DFT results

Ta5N6 (space group P63/mcm), H trapped at a vacancy of N, H next to 4 Ta by RPBE on rescaled r2SCAN geometries (remark: not checked against measurements; the real crystal is probably full of vacancies, unlike this ideal one) => vacancy trapping energy of interstitial hydrogen neglecting zero-point energy (positive when trapping is favorable) 1.16 eV, Eb(H–vacancy) for interstitial H (positive = bound, incl. r²SCAN ZPE) 1.31 eV